Formula	Space group	Functional	Density [g/cm³]	Energy above competing phases [meV/atom]	Cohesive energy [eV/atom]	States at Fermi level [per eV per atom]
LiSn3Se4	I4/mmm	r2SCAN+rVV10	5.75	29	3.48	0.33